{"formula": "4H-Ge(0001) surface", "case": "H-passivated thin film, t = 13.3 Å", "xc": "PBE", "E_surf with the bulk solid and H2 molecules as reference states [J/m^2]": 0.279}